Within DFT (r2SCAN), the (0 1 0) surface plane of BaCaZn in C2/m (4.4 Å thick) is found to have a density of states N(E) averaged over approximately E_F ± 0.2 eV of 1.363 states/eV per atom.
The (0 0 1) surface plane of Ti3Nb2 in I4/mmm (21.8 Å thick) was studied in DFT (r2SCAN), where its density of states N(E) averaged over approximately E_F ± 0.2 eV equals 1.643 states/eV per atom.
The (100) surface of Zr2Sb in I4/mmm (6.1 Å film) was studied in TM, where its density of states N(E) averaged over approximately E_F ± 0.2 eV equals 1.464 states/eV per atom.
Within hybrid DFT (HSE06), the (1 0 1) surface plane of Ca4Mg in I4/m (11.1 Å thick) is found to have a density of states N(E) averaged over approximately E_F ± 0.2 eV of 0.907 states/eV per atom.
The (1 0 0) surface plane of ScAl2Si in I-4m2 (7.7 Å thick) was studied in hybrid DFT (HSE06), where its density of states N(E) averaged over approximately E_F ± 0.2 eV equals 0.403 states/eV per atom.
An isolated sheet of Hf2TaS3Se3 in R3 (1 layer thick) was studied in rVV10, where its density of states N(E) averaged over approximately E_F ± 0.2 eV equals 0.462 states/eV per atom.
A slab model of the (10-10) surface of Sc3As2S (~10 Å slab cut parallel to {211} of the cubic parent structure, with In occupying the outermost Sc sites) was studied in hybrid DFT (HSE06), where its density of states N(E) averaged over approximately E_F ± 0.2 eV equals 0.121 states/eV per atom.
Within N12, Y4AsTe3 in I4/mmm is found to have a density of states N(E) averaged over approximately E_F ± 0.2 eV of 0.444 states/eV per atom.
Within DFT (r2SCAN), Rh3BSn in I4/mcm is found to have a density of states N(E) averaged over approximately E_F ± 0.2 eV of 0.364 states/eV per atom.
The (1 1 0) surface plane of Mg4ZnIn5 in P4/mmm (8.9 Å thick) was studied in DFT (LDA), where its density of states N(E) averaged over approximately E_F ± 0.2 eV equals 0.427 states/eV per atom.
The (10-10) surface plane of Y2SnC in P63/mmc (15.5 Å thick) was studied in WC, where its density of states N(E) averaged over approximately E_F ± 0.2 eV equals 0.447 states/eV per atom.
Within DFT-PBEsol, the (1 1 0) surface plane of Sr2CaMg3 in P4/mmm (11.5 Å thick) is found to have a density of states N(E) averaged over approximately E_F ± 0.2 eV of 0.972 states/eV per atom.
A slab model of the (10-10) surface of MgCu3Zn2 (approximately 11 Å thick, with Ag on the outermost Cu sites) was studied in hybrid DFT (HSE06) (remark: doubtful), where its density of states N(E) averaged over approximately E_F ± 0.2 eV equals 0.319 states/eV per atom.
The (110) surface of HfNb2CN2 in I4mm (4.4 Å film) was studied in r2SCAN+SOC, where its density of states N(E) averaged over approximately E_F ± 0.2 eV equals 0.446 states/eV per atom.
Within DFT (r2SCAN), PtAu3 in I4/mmm is found to have a density of states N(E) averaged over approximately E_F ± 0.2 eV of 0.232 states/eV per atom.
The (11-20) surface plane of HfZr3Sb2P2 in P3m1 (3.8 Å thick) was studied in AM05, where its density of states N(E) averaged over approximately E_F ± 0.2 eV equals 0.516 states/eV per atom.